Relaxed structures from a DFT study of a Ga vacancy near the interface of Al2SiO5 on GaN(0001)

They can include metastable forms and reference structures, such as a clean host or a free molecule. Learned potentials proposed many of the starting structures, and made any amorphous part.

A periodic cell (Al30Ga74H4N75O76Si15, charge +3), relaxed in r2SCAN:
274
Lattice="11.4785 0 0 -0.4415 11.47 0 0.5053 -0.5656 23.5528" pbc="T T T"
N 3.597 0.924 0.049
N 0.462 1.669 0.024
N 10.289 7.851 0.041
N 1.017 10.143 0.028
N 2.699 3.971 0.089
N 8.077 5.563 0.1
N 7.256 8.643 0.077
N 9.398 10.883 0.097
Ga 8.45 0.708 0.527
Ga 5.393 1.465 0.549
Ga 7.57 3.737 0.542
Ga 3.678 7.549 0.521
Ga 10.677 3.004 0.614
Ga 4.512 4.517 0.583
Ga 1.417 5.298 0.613
Ga 9.892 6.019 0.591
Ga 6.727 6.861 0.632
Ga 0.591 8.343 0.619
Ga 5.865 9.874 0.572
Ga 2.836 10.552 0.572
Ga 2.242 2.188 0.664
Ga 8.971 9.091 0.725
Ga -0.308 11.387 0.698
N 8.5 0.696 2.517
N 5.418 1.454 2.53
N 7.62 3.751 2.526
N 3.652 7.57 2.545
N 2.312 2.197 2.6
N 10.711 2.99 2.58
N 4.536 4.509 2.58
N 1.448 5.304 2.574
N 9.857 6.052 2.568
N 6.755 6.827 2.608
N 0.589 8.338 2.571
N 5.875 9.89 2.556
N 2.786 10.62 2.551
N -0.31 11.387 2.63
N 8.987 9.108 2.653
Ga 6.747 0.19 3.175
Ga 3.654 0.927 3.178
Ga 0.551 1.712 3.225
Ga 8.944 2.479 3.161
Ga 5.866 3.235 3.156
Ga 2.757 3.999 3.16
Ga 11.168 4.775 3.195
Ga 8.088 5.538 3.154
Ga 4.98 6.306 3.156
Ga 1.906 7.07 3.199
Ga 10.313 7.822 3.223
Ga 7.195 8.62 3.192
Ga 4.112 9.358 3.162
Ga 1.036 10.116 3.213
Ga 9.391 10.909 3.216
N 3.663 0.938 5.148
N 8.973 2.494 5.143
N 2.762 3.992 5.14
N 8.109 5.546 5.142
N 6.766 0.187 5.155
N 0.583 1.714 5.185
N 5.889 3.239 5.163
N 11.189 4.778 5.163
N 5 6.315 5.19
N 1.906 7.07 5.163
N 10.319 7.836 5.193
N 7.214 8.624 5.169
N 4.121 9.38 5.153
N 1.037 10.122 5.181
N 9.412 10.912 5.176
Ga 5.418 1.434 5.727
Ga 7.673 3.775 5.734
Ga 4.516 4.501 5.667
Ga 6.808 6.837 5.705
Ga 3.649 7.617 5.729
Ga 0.153 -0.073 5.792
Ga 8.532 0.716 5.767
Ga 2.353 2.208 5.801
Ga 10.749 2.998 5.775
Ga 1.471 5.288 5.788
Ga 9.877 6.048 5.784
Ga 0.607 8.348 5.822
Ga 8.99 9.121 5.779
Ga 5.879 9.876 5.793
Ga 2.792 10.637 5.814
N 8.54 0.744 7.729
N 5.418 1.467 7.722
N 10.771 3.007 7.742
N 4.534 4.517 7.701
N 1.503 5.299 7.749
N 6.798 6.848 7.746
N 3.686 7.594 7.739
N 0.164 -0.077 7.758
N 2.388 2.194 7.775
N 7.663 3.803 7.774
N 9.876 6.042 7.757
N 0.652 8.344 7.8
N 9.009 9.118 7.751
N 5.89 9.882 7.785
N 2.81 10.628 7.798
Ga 5.016 6.312 7.918
Ga 5.88 3.249 8.037
Ga 6.772 0.234 8.318
Ga 9.016 2.516 8.339
Ga 10.349 7.832 8.348
Ga 9.422 10.927 8.344
Ga 0.601 1.708 8.372
Ga 2.772 3.991 8.424
Ga 11.233 4.781 8.382
Ga 8.114 5.602 8.381
Ga 1.964 7.048 8.441
Ga 7.255 8.633 8.378
Ga 4.117 9.35 8.428
Ga 1.038 10.143 8.441
Ga 3.699 0.922 8.463
N 6.779 0.272 10.232
N 0.59 1.693 10.325
N 9.027 2.579 10.325
N 5.72 3.669 10.346
N 2.755 3.94 10.318
N 11.277 4.789 10.349
N 10.393 7.814 10.29
N 9.384 10.998 10.293
N 8.125 5.695 10.38
N 2.07 7.037 10.421
N 7.348 8.692 10.363
N 4.129 9.306 10.393
N 3.719 0.847 10.461
N 0.989 10.146 10.453
Ga 5.937 9.875 10.801
Ga 8.496 0.794 10.88
Ga 2.381 2.204 10.931
N 4.967 4.313 10.879
Ga 9.997 6.072 10.931
Ga 9.144 9.196 10.937
Ga 11.55 -0.027 11.007
Ga 10.857 3.018 10.975
Ga 7.931 3.937 10.97
Ga 1.614 5.245 11.043
Ga 0.65 8.307 10.96
Ga 2.753 10.544 11.128
Ga 7.153 7.082 11.318
Ga 3.652 7.673 11.339
Ga 5.385 0.829 11.405
O 5.395 6.946 11.791
H 9.546 9.124 12.401
O 5.668 10.687 12.46
O 8.265 1.193 12.737
O 2.148 1.873 12.738
O 7.46 3.963 12.738
O 9.813 5.484 12.741
O 11.012 0.331 12.832
O 0.829 8.154 12.759
O 5.404 1.935 12.857
O 11.117 3.086 12.9
O 1.22 5.434 12.933
O 3.117 10.267 12.916
O 3.686 3.996 13.161
O 7.791 7.112 13.245
O 3.431 7.28 13.231
Al 7.054 2.329 13.44
Al 11.211 4.737 13.536
Al 0.562 1.659 13.553
Al 8.207 5.397 13.564
Al 5.193 7.125 13.604
O 7.914 10.112 13.646
Al 9.4 0.164 13.703
Al 3.701 2.247 13.685
Si 6.239 10.156 13.892
Al 2.072 6.53 14.051
O 5.813 8.637 14.152
Si 0.364 8.735 14.187
Al 8.542 8.562 14.366
O 10.272 8.675 14.394
Si 2.699 10.701 14.418
O 5.399 5.62 14.464
O 1.145 10.119 14.513
O 3.404 0.796 14.622
Si 4.142 4.614 14.563
O 6.363 -0.316 15.065
O 7.22 2.458 15.097
O 0.995 7.48 15.12
O 0.735 1.678 15.224
O 8.439 4.912 15.163
O 9.603 0.664 15.283
O 4.182 3.147 15.338
O 11.076 5.201 15.264
O 2.893 5.429 15.323
O 3.457 10.196 15.847
O 8.215 8.903 16.024
Si 9.686 4.812 16.115
Si 6.759 2.411 16.594
Al 11.471 6.795 16.553
Al 5.145 10.976 16.614
Al 1.155 1.015 16.711
O 9.96 3.393 16.843
Al 9.497 1.104 16.888
O 5.45 1.413 16.872
Al 3.873 2.321 16.916
O 0.795 10.732 17.002
O 9.74 6.132 17.093
O 1.535 3.492 17.151
Al 2.615 4.937 17.168
O 6.535 3.822 17.285
O 11.074 8.32 17.27
O 2.799 1.024 17.375
Al 2.643 10.629 17.447
O 7.884 1.594 17.506
O 1.366 6.209 17.525
Si 8.061 9.527 17.49
O 6.472 10.032 17.568
Al 11.462 3.24 17.817
O 3.827 6.585 17.841
O 6.642 6.716 17.771
O 11.151 1.369 17.886
O 3.935 3.822 17.905
O 8.967 10.971 17.89
Si 0.354 9.49 17.98
O 1.963 9.048 18.224
O 4.223 10.745 18.2
Al 8.354 6.69 18.279
Al 2.353 7.333 18.545
Si 5.285 6.878 18.606
O 8.451 8.428 18.598
Al 5.539 4.05 18.698
Al 10.587 0.017 19.22
Al 5.522 10.07 19.193
Al 7.463 1.632 19.305
O 11.121 4.079 19.281
O 11.171 10.146 19.262
O 8.663 5.296 19.364
O 5.022 8.315 19.355
O 5.394 5.555 19.634
O 7.178 -0.055 19.717
O 8.959 2.542 19.66
O 6.155 2.711 19.69
Si 9.585 4.093 19.828
O 2.045 6.971 20.161
O 10.604 0.842 20.853
O 5.393 10.154 21.096
O 1.737 -0.374 21.278
O 1.341 2.581 21.286
O 2.309 4.741 21.331
O 9.367 7.483 21.258
O 7.485 1.522 21.427
O 4.526 2.519 21.436
O 9.986 3.761 21.419
O 11.521 5.952 21.386
O 6.418 7.51 21.364
O 0.296 8.612 21.45
O 2.987 9.085 21.358
O 8.056 10.018 21.376
Si 7.223 -0.444 21.462
Al 9.344 2.04 21.53
O 6.687 4.336 21.514
Al 5.762 5.854 21.535
Si 2.547 6.348 21.541
O 4.142 6.698 21.524
Al 4.681 8.502 21.506
Si 6.145 2.808 21.561
Al 0.375 4.234 21.556
Al 0.783 0.973 21.702
Al 7.931 8.287 21.736
Al 2.984 3.19 21.794
Si 10.847 7.328 21.816
Si 1.554 9.594 21.795
H 4.081 0.368 22.579
H 8.561 4.999 22.632
H 9.887 10.251 22.629
N 7.177 -0.357 23.342
N 9.434 1.909 23.432
N 6.298 2.659 23.442
N 2.339 6.523 23.366
N 11.693 4.174 23.514
N 5.518 5.71 23.545
N 4.661 8.745 23.497

A periodic cell (Al30Ga74H4N75O76Si15, charge +1, net moment 2 μB), relaxed in r2SCAN:
274
Lattice="11.4785 0 0 -0.4415 11.47 0 0.5053 -0.5656 23.5528" pbc="T T T"
N 3.592 0.921 0.044
N 0.458 1.667 0.023
N 10.289 7.849 0.044
N 1.016 10.14 0.029
N 2.693 3.97 0.081
N 8.075 5.564 0.09
N 7.253 8.643 0.07
N 9.394 10.88 0.093
Ga 8.446 0.707 0.533
Ga 5.39 1.465 0.549
Ga 7.566 3.739 0.542
Ga 3.677 7.545 0.527
Ga 10.672 3.003 0.617
Ga 4.509 4.516 0.583
Ga 1.414 5.298 0.618
Ga 9.886 6.017 0.601
Ga 6.722 6.86 0.632
Ga 0.591 8.339 0.627
Ga 5.861 9.87 0.578
Ga 2.837 10.548 0.581
Ga 2.239 2.188 0.667
Ga 8.965 9.088 0.73
Ga -0.313 11.384 0.701
N 8.495 0.699 2.512
N 5.415 1.455 2.516
N 7.616 3.757 2.512
N 3.648 7.57 2.535
N 2.307 2.201 2.595
N 10.705 2.995 2.574
N 4.531 4.512 2.56
N 1.444 5.311 2.57
N 9.849 6.055 2.568
N 6.749 6.83 2.596
N 0.587 8.339 2.572
N 5.87 9.889 2.554
N 2.785 10.62 2.552
N -0.316 11.387 2.626
N 8.98 9.109 2.653
Ga 6.74 0.193 3.183
Ga 3.654 0.931 3.185
Ga 0.543 1.716 3.227
Ga 8.934 2.487 3.168
Ga 5.86 3.24 3.159
Ga 2.758 4.006 3.168
Ga 11.163 4.781 3.204
Ga 8.077 5.543 3.17
Ga 4.976 6.304 3.17
Ga 1.909 7.075 3.216
Ga 10.308 7.825 3.236
Ga 7.187 8.615 3.208
Ga 4.109 9.352 3.178
Ga 1.031 10.119 3.221
Ga 9.383 10.91 3.224
N 6.758 0.195 5.146
N 3.66 0.946 5.141
N 8.963 2.505 5.132
N 5.885 3.248 5.126
N 2.761 4.008 5.128
N 8.095 5.559 5.143
N 0.568 1.721 5.172
N 11.183 4.791 5.159
N 4.995 6.313 5.164
N 1.913 7.084 5.172
N 10.317 7.845 5.196
N 7.204 8.621 5.175
N 4.117 9.372 5.158
N 1.03 10.129 5.177
N 9.403 10.915 5.174
Ga 5.42 1.463 5.745
Ga 4.526 4.501 5.704
Ga 6.78 6.835 5.748
Ga 0.145 -0.065 5.801
Ga 8.522 0.728 5.773
Ga 2.34 2.225 5.788
Ga 10.735 3.01 5.78
Ga 7.651 3.782 5.761
Ga 1.47 5.3 5.8
Ga 9.863 6.055 5.8
Ga 3.669 7.6 5.774
Ga 0.607 8.356 5.84
Ga 8.978 9.124 5.796
Ga 5.875 9.886 5.806
Ga 2.791 10.64 5.813
N 8.535 0.758 7.722
N 5.415 1.481 7.698
N 2.353 2.217 7.737
N 10.76 3.029 7.733
N 7.662 3.817 7.739
N 4.53 4.495 7.674
N 1.494 5.328 7.745
N 11.632 -0.066 7.756
N 9.868 6.062 7.76
N 6.774 6.853 7.769
N 3.712 7.581 7.775
N 0.648 8.362 7.809
N 8.994 9.127 7.755
N 5.885 9.897 7.78
N 2.803 10.63 7.779
Ga 5.012 6.255 8.084
Ga 5.885 3.256 8.232
Ga 6.762 0.249 8.323
Ga 3.668 0.951 8.395
Ga 0.582 1.729 8.374
Ga 9.004 2.54 8.353
Ga 2.766 4.007 8.437
Ga 11.229 4.801 8.395
Ga 8.104 5.606 8.402
Ga 10.341 7.847 8.368
Ga 7.234 8.647 8.414
Ga 4.119 9.363 8.448
Ga 9.408 10.939 8.352
Ga 1.969 7.068 8.464
Ga 1.038 10.165 8.458
N 6.736 0.362 10.245
N 5.917 3.39 10.23
N 0.532 1.71 10.317
N 9.019 2.608 10.324
N 2.671 3.963 10.298
N 11.25 4.825 10.35
N 10.385 7.839 10.304
N 9.363 11.009 10.292
N 3.668 0.952 10.363
N 8.111 5.703 10.395
N 2.074 7.084 10.442
N 7.303 8.75 10.376
N 4.119 9.368 10.395
N 5.297 4.539 10.476
N 1.017 10.197 10.46
Ga 8.484 0.828 10.877
Ga 2.311 2.257 10.896
Ga 7.722 3.893 10.876
Ga 9.955 6.081 10.935
Ga 9.112 9.21 10.947
Ga 5.893 10.007 10.875
Ga 11.538 -0.015 10.998
Ga 5.376 1.54 10.955
Ga 10.808 3.051 10.966
Ga 1.604 5.278 11.027
Ga 0.652 8.356 10.963
Ga 2.822 10.665 11.121
Ga 7.111 7.098 11.29
Ga 3.651 7.75 11.385
O 5.386 7.069 11.865
H 9.563 9.172 12.402
O 5.727 10.503 12.581
O 8.292 1.145 12.748
O 2.161 1.824 12.704
O 7.485 3.916 12.726
O 11.031 0.316 12.839
O 5.403 1.882 12.796
O 9.839 5.5 12.753
O 0.823 8.17 12.761
O 11.142 3.093 12.9
O 1.238 5.447 12.94
O 3.082 10.267 12.903
O 3.689 3.962 13.136
O 7.806 7.086 13.245
O 3.441 7.327 13.297
Al 7.046 2.277 13.398
Al 0.578 1.656 13.532
Al 11.228 4.746 13.524
Al 8.214 5.355 13.514
Al 3.739 2.198 13.616
Al 9.421 0.122 13.707
Al 5.213 7.146 13.667
O 7.987 10.053 13.75
Si 6.308 10.065 13.98
Al 2.098 6.516 14.063
Si 0.376 8.718 14.197
Al 8.553 8.478 14.413
O 5.914 8.554 14.388
O 10.291 8.591 14.439
Si 2.702 10.699 14.405
Si 4.15 4.574 14.531
O 5.387 5.6 14.466
O 1.152 10.101 14.55
O 3.406 0.794 14.632
O 6.444 -0.358 15.129
O 7.213 2.419 15.068
O 8.44 4.914 15.14
O 1.029 7.47 15.133
O 0.747 1.665 15.209
O 9.642 0.631 15.29
O 4.223 3.116 15.314
O 11.084 5.207 15.269
O 2.891 5.373 15.318
O 3.471 10.192 15.843
Si 9.679 4.816 16.097
O 8.275 8.815 16.097
Al 11.475 6.78 16.53
Si 6.77 2.38 16.566
Al 5.16 10.936 16.619
Al 1.167 1.023 16.702
O 9.945 3.408 16.843
Al 9.493 1.034 16.89
O 5.468 1.381 16.879
Al 3.899 2.283 16.866
O 0.796 10.733 17.022
O 1.511 3.444 17.149
Al 2.594 4.882 17.129
O 9.733 6.13 17.089
O 6.545 3.786 17.276
O 11.096 8.29 17.301
O 2.813 1.012 17.371
Al 2.651 10.619 17.432
O 7.896 1.57 17.497
O 1.369 6.171 17.512
Si 8.072 9.477 17.531
O 6.485 9.983 17.601
Al 11.432 3.223 17.805
O 3.838 6.587 17.832
O 6.647 6.702 17.783
O 11.135 1.351 17.886
O 3.93 3.792 17.87
O 8.969 10.934 17.919
Si 0.37 9.478 17.987
O 1.978 9.032 18.216
O 4.228 10.719 18.203
Al 8.362 6.674 18.278
Al 2.351 7.306 18.523
Si 5.284 6.865 18.607
Al 5.529 4.029 18.671
O 8.452 8.399 18.666
Al 10.6 0.004 19.223
Al 5.524 10.051 19.2
Al 7.458 1.626 19.289
O 11.12 4.061 19.278
O 11.185 10.133 19.271
O 8.666 5.286 19.37
O 5.024 8.297 19.372
O 5.383 5.529 19.624
O 7.165 -0.054 19.72
O 8.954 2.532 19.661
O 6.152 2.704 19.684
Si 9.585 4.08 19.825
O 2.042 6.963 20.147
O 10.606 0.834 20.853
O 5.392 10.143 21.098
O 1.737 -0.379 21.283
O 1.34 2.575 21.285
O 2.302 4.737 21.324
O 9.368 7.478 21.268
O 7.483 1.517 21.427
O 4.522 2.521 21.427
O 9.988 3.75 21.416
O 11.518 5.948 21.383
O 6.42 7.495 21.362
O 2.983 9.076 21.354
O 8.052 10.014 21.37
Si 7.218 -0.447 21.463
Al 9.339 2.031 21.529
O 6.691 4.329 21.506
Al 5.758 5.842 21.531
Si 2.542 6.345 21.532
O 4.138 6.688 21.512
Al 4.679 8.49 21.502
O 0.298 8.605 21.453
Si 6.144 2.804 21.556
Al 0.372 4.229 21.558
Al 0.782 0.969 21.707
Al 7.928 8.282 21.732
Al 2.98 3.189 21.793
Si 10.847 7.322 21.823
Si 1.554 9.588 21.8
H 4.074 0.361 22.575
H 8.564 5.003 22.623
H 9.881 10.246 22.626
N 7.173 -0.36 23.338
N 9.431 1.906 23.426
N 6.293 2.657 23.431
N 2.335 6.522 23.356
N 11.689 4.174 23.511
N 5.514 5.707 23.531
N 4.658 8.741 23.491

A periodic cell (Al30Ga74H4N75O76Si15, charge +4, net moment 1 μB), relaxed in HSE06:
274
Lattice="11.4785 0 0 -0.4415 11.47 0 0.5053 -0.5656 23.5528" pbc="T T T"
N 3.599 0.918 0.045
N 0.463 1.66 0.048
N 4.982 6.269 0.023
N 1.006 10.133 0.049
N 2.697 3.959 0.11
N 8.076 5.549 0.118
N 10.287 7.844 0.072
N 7.251 8.595 0.086
N 9.392 10.866 0.092
Ga 8.469 0.714 0.491
Ga 5.398 1.472 0.499
Ga 3.649 7.535 0.525
Ga 10.688 2.999 0.629
Ga 7.577 3.726 0.553
Ga 4.506 4.506 0.595
Ga 1.418 5.293 0.624
Ga 9.887 6.008 0.608
Ga 6.705 6.823 0.644
Ga 0.589 8.335 0.646
Ga 5.863 9.835 0.554
Ga 2.828 10.547 0.572
Ga 2.242 2.178 0.67
Ga 8.958 9.08 0.73
Ga -0.318 11.378 0.706
N 8.499 0.688 2.493
N 5.425 1.441 2.506
N 7.623 3.741 2.546
N 5.874 9.882 2.536
N 2.312 2.187 2.609
N 10.715 2.983 2.595
N 4.533 4.498 2.611
N 1.445 5.296 2.59
N 9.854 6.045 2.582
N 6.747 6.814 2.625
N 3.645 7.565 2.562
N 0.583 8.334 2.593
N 2.782 10.613 2.553
N -0.316 11.378 2.639
N 8.979 9.101 2.657
Ga 5.867 3.219 3.144
Ga 6.751 0.179 3.151
Ga 3.659 0.917 3.16
Ga 0.551 1.701 3.224
Ga 8.947 2.464 3.152
Ga 2.749 3.988 3.158
Ga 11.164 4.769 3.2
Ga 8.086 5.531 3.155
Ga 4.971 6.302 3.155
Ga 1.9 7.064 3.204
Ga 10.306 7.817 3.228
Ga 7.189 8.61 3.185
Ga 4.11 9.354 3.153
Ga 1.033 10.112 3.215
Ga 9.384 10.901 3.209
N 6.771 0.172 5.138
N 3.661 0.927 5.138
N 8.978 2.478 5.138
N 8.111 5.544 5.143
N 0.582 1.703 5.189
N 5.89 3.227 5.199
N 2.752 3.984 5.15
N 11.181 4.771 5.172
N 4.997 6.313 5.214
N 1.9 7.066 5.171
N 10.314 7.832 5.2
N 7.211 8.618 5.166
N 4.122 9.379 5.15
N 1.036 10.116 5.185
N 9.407 10.905 5.174
Ga 4.506 4.501 5.632
Ga 5.417 1.398 5.702
Ga 7.697 3.771 5.706
Ga 6.814 6.834 5.698
Ga 3.64 7.622 5.721
Ga 0.147 -0.085 5.784
Ga 8.529 0.706 5.762
Ga 2.351 2.192 5.782
Ga 10.748 2.987 5.768
Ga 1.461 5.288 5.775
Ga 9.873 6.047 5.785
Ga 0.601 8.346 5.818
Ga 8.984 9.117 5.774
Ga 5.88 9.867 5.788
Ga 2.789 10.629 5.806
N 8.536 0.74 7.727
N 5.419 1.446 7.709
N 10.768 2.999 7.742
N 4.533 4.51 7.718
N 1.495 5.298 7.749
N 6.798 6.84 7.742
N 3.681 7.591 7.736
N 11.637 -0.087 7.753
N 2.386 2.182 7.774
N 7.673 3.798 7.766
N 9.867 6.04 7.762
N 0.647 8.341 7.801
N 9.003 9.114 7.75
N 5.89 9.875 7.784
N 2.808 10.624 7.798
Ga 5.895 3.233 7.862
Ga 5.016 6.315 7.869
Ga 6.775 0.224 8.323
Ga 9.013 2.506 8.338
Ga 2.767 3.984 8.329
Ga 10.343 7.832 8.342
Ga 9.416 10.92 8.338
Ga 0.592 1.692 8.351
Ga 11.217 4.777 8.363
Ga 8.104 5.595 8.384
Ga 1.96 7.053 8.43
Ga 7.252 8.623 8.375
Ga 4.118 9.346 8.421
Ga 1.035 10.139 8.434
Ga 3.707 0.911 8.452
N 6.78 0.266 10.239
N 0.587 1.677 10.309
N 9.046 2.567 10.329
N 2.537 3.888 10.279
N 11.26 4.784 10.335
N 10.395 7.817 10.288
N 9.378 10.997 10.286
N 8.118 5.687 10.387
N 2.072 7.044 10.418
N 7.345 8.681 10.362
N 4.132 9.305 10.388
N 3.738 0.844 10.459
N 0.99 10.153 10.453
N 5.684 3.829 10.633
N 4.862 4.525 10.803
Ga 5.941 9.87 10.8
Ga 8.495 0.787 10.894
Ga 2.355 2.096 10.946
Ga 9.985 6.086 10.921
Ga 9.135 9.197 10.93
Ga 11.533 -0.042 11.012
Ga 10.869 3.003 10.97
Ga 8.049 3.946 11.039
Ga 0.643 8.324 10.963
Ga 1.523 5.319 11.062
Ga 2.76 10.534 11.123
Ga 7.16 7.086 11.344
Ga 3.655 7.687 11.343
Ga 5.401 0.811 11.432
O 5.395 6.951 11.798
H 9.544 9.14 12.398
O 5.673 10.677 12.465
O 8.266 1.198 12.747
O 2.142 1.87 12.744
O 9.795 5.443 12.713
O 10.999 0.341 12.832
O 7.469 3.958 12.762
O 0.819 8.147 12.762
O 5.416 1.945 12.854
O 11.133 3.082 12.879
O 1.197 5.446 12.927
O 3.12 10.269 12.908
O 3.691 3.994 13.106
O 7.815 7.115 13.248
O 3.418 7.288 13.218
Al 7.059 2.324 13.475
Al 11.197 4.723 13.533
Al 0.556 1.653 13.559
Al 8.205 5.404 13.585
Al 5.174 7.134 13.609
Al 9.396 0.181 13.739
Al 3.705 2.249 13.683
O 7.916 10.126 13.656
Si 6.244 10.153 13.902
Al 2.048 6.556 14.043
O 5.834 8.629 14.145
Si 0.354 8.748 14.186
O 5.383 5.615 14.428
Al 8.538 8.588 14.397
O 10.264 8.705 14.387
Si 2.704 10.702 14.412
Si 4.118 4.621 14.519
O 1.15 10.124 14.491
O 3.411 0.795 14.598
O 6.364 -0.335 15.081
O 7.234 2.427 15.129
O 0.971 7.493 15.117
O 0.736 1.678 15.219
O 8.448 4.904 15.169
O 11.078 5.186 15.241
O 9.6 0.686 15.316
O 4.151 3.16 15.297
O 2.88 5.44 15.274
O 3.459 10.206 15.838
O 8.208 8.959 16.046
Si 9.704 4.814 16.109
Si 6.758 2.41 16.627
Al 11.473 6.822 16.571
Al 5.157 11.013 16.635
Al 1.153 1.012 16.702
O 9.979 3.403 16.846
Al 9.481 1.146 16.921
O 5.431 1.43 16.856
Al 3.853 2.342 16.893
O 0.804 10.734 16.983
O 1.562 3.505 17.11
Al 2.63 4.959 17.143
O 9.756 6.153 17.059
O 6.519 3.841 17.256
O 11.081 8.338 17.296
O 2.799 1.03 17.355
Al 2.648 10.642 17.429
O 1.38 6.226 17.496
Si 8.081 9.562 17.525
O 7.86 1.596 17.564
O 6.5 10.093 17.637
Al 11.5 3.259 17.798
O 3.832 6.574 17.775
O 6.649 6.71 17.76
O 11.177 1.39 17.882
O 3.934 3.837 17.871
O 8.979 11.003 17.929
Si 0.372 9.512 17.986
O 1.979 9.065 18.207
O 4.226 10.757 18.198
Al 8.36 6.695 18.255
Al 2.382 7.348 18.507
Si 5.277 6.864 18.569
O 8.462 8.427 18.594
Al 5.529 4.065 18.671
Al 10.625 0.072 19.223
O 11.189 4.139 19.245
Al 5.493 10.04 19.195
O 8.71 5.304 19.317
O 4.989 8.294 19.298
O 11.207 10.197 19.258
Al 7.505 1.701 19.422
O 9.074 2.567 19.581
O 5.351 5.563 19.61
O 6.152 2.762 19.667
Si 9.651 4.118 19.775
O 7.19 -0.003 19.893
O 2.07 6.976 20.111
O 10.616 0.868 20.871
O 5.379 10.035 21.067
O 1.734 -0.374 21.313
O 1.37 2.571 21.317
O 2.321 4.718 21.334
O 9.393 7.317 21.297
O 7.578 1.853 21.393
O 10.048 3.828 21.381
O 6.37 7.474 21.375
O 2.953 9.069 21.382
O 8.061 9.829 21.363
Al 9.38 2.121 21.532
O 4.578 2.562 21.463
O 6.668 4.421 21.528
Al 5.676 5.854 21.537
O 0.264 6.011 21.488
Si 2.436 6.341 21.532
O 4.065 6.679 21.549
Al 4.624 8.443 21.527
O 0.251 8.638 21.471
Si 6.788 10.795 21.467
Si 6.199 2.882 21.559
Al 0.427 4.229 21.582
Al 0.786 0.976 21.726
Al 7.937 8.122 21.746
Al 3.019 3.187 21.807
Si 1.531 9.594 21.819
Si 10.878 7.316 21.86
H 4.063 0.362 22.578
H 9.899 10.214 22.628
H 8.547 4.991 22.652
N 7.194 -0.363 23.264
N 9.456 1.923 23.439
N 2.322 6.516 23.395
N 6.31 2.678 23.466
N 11.692 4.169 23.533
N 4.648 8.735 23.508
